{"compound": "Cu₃Sb₀.₈₇₅As₀.₁₂₅S₄", "space_group": "I4̄2m", "system": "randomly substituted solid solution", "method": "r2SCAN", "remark": "The semilocal gap was 0.15 eV narrower at other k-points than at the end members' valleys, so the gap is too wide by about that", "mean atomic volume [Å^3/atom]": 19.2}
{"compound": "SnH₂F₄", "space_group": "Cc", "method": "r²SCAN+rVV10", "mean atomic volume [Å^3/atom]": 13.0}
{"compound": "InGeTe₂", "space_group": "R3̄m", "method": "r²SCAN+rVV10", "mean atomic volume [Å^3/atom]": 27.8}
{"compound": "Cu₂CdGeTe₄", "space_group": "I4̄2m", "method": "r²SCAN+rVV10", "mean atomic volume [Å^3/atom]": 28.2}